{"formula": "ordered Ga2Te2.5Se0.5", "sg": "#8", "xc": "rVV10", "cell volume per atom [A^3/atom]": 31.5}
{"formula": "CdNa2S3SiTe", "sg": "#8", "xc": "r2SCAN+SOC", "cell volume per atom [A^3/atom]": 25.3}